When Sn2SiGe3Se12 in P1 is calculated with DFT (PBEsol), the heat of formation is -0.24 eV/atom.
We ran DFT-LDA on Cu12In3Sn in P4/mmm, #123 (remark: doubtful: it includes the strain energy of another functional's geometry) and found that its heat of formation is 0.07 eV/atom.
When CaPb4Se3Te2 in Cm, #8 is calculated with r2SCAN meta-GGA, the heat of formation is -0.89 eV/atom.
When N4NbZr4 in I4/m, #87 is calculated with r2SCAN+SOC, the heat of formation is -1.69 eV/atom.
We ran PET-OMAD-S (machine-learned potential) on Al4C6Nb3 in R-3m, #166 and found that its heat of formation is -0.30 eV/atom.
When Au4CuIn5 in P3m1, #156 is calculated with OFR2 (remark: doubtful: it includes the strain energy of another functional's geometry), the heat of formation is -0.09 eV/atom.
We ran r2SCAN+rVV10 on C2H9N4O4P in Cc and found that its heat of formation is -0.80 eV/atom.
We ran r2SCAN meta-GGA on Ge7Si in P-43m, #215 and found that its heat of formation is 0.01 eV/atom.
When Co4Ni5Pt in Amm2 is calculated with HSE06 hybrid DFT (remark: doubtful: it includes the strain energy of another functional's geometry), the heat of formation is -0.15 eV/atom.
When NbSbTi in P4/nmm, #129 is calculated with vdW-DF3-opt1 (remark: doubtful: it includes the strain energy of another functional's geometry), the heat of formation is -0.32 eV/atom.
We ran r2SCAN meta-GGA on AuO2Sr in P4/mmm, #123 and found that its heat of formation is -1.63 eV/atom.
We ran rMS-RPBEl on GaHfMnPd in F-43m, #216 and found that its heat of formation is -0.43 eV/atom.
When CaCu6Si2 in P4/mmm, #123 is calculated with PET-OMAD-S (machine-learned potential), the heat of formation is -0.23 eV/atom.
When Fe4Ni5Pt in Amm2, #38 is calculated with HSE06 hybrid DFT (remark: doubtful: it includes the strain energy of another functional's geometry), the heat of formation is -0.20 eV/atom.
We ran r2SCAN meta-GGA on Cu7Ti in P-6m2, #187 and found that its heat of formation is 0.04 eV/atom.
When B3V in R-3m, #166 is calculated with PET-OMat-S (machine-learned potential), the heat of formation is -0.45 eV/atom.
We ran DFT (PBEsol) on Br7KMn2 in Cmmm, #65 (remark: not the ground state) and found that its heat of formation is -0.91 eV/atom.
We ran MACE-MPA-0 (machine-learned potential) on BaCu2O3 in Cmmm, #65 and found that its heat of formation is -1.41 eV/atom.
When CdMg4S2Se3 in I-4m2, #119 is calculated with HSE06 hybrid DFT, the heat of formation is -1.33 eV/atom.
When AlCo4GeMn2 in R-3m, #166 is calculated with optB88-vdW (remark: doubtful: it includes the strain energy of another functional's geometry), the heat of formation is -0.30 eV/atom.
We ran DFT (PBEsol) on SnSbO4 in I-4m2 and found that its heat of formation is -1.49 eV/atom.
When NiRh5 in Cmmm, #65 is calculated with BEEF-vdW, the heat of formation is 0.03 eV/atom.
When Mg4Ag2Au4InHg in P2/m is calculated with r2SCAN+rVV10+SOC (remark: doubtful: it includes the strain energy of another functional's geometry), the heat of formation is -0.38 eV/atom.
When Lu2ZnGe2 in Immm is calculated with HSE06 hybrid DFT, the heat of formation is -0.66 eV/atom.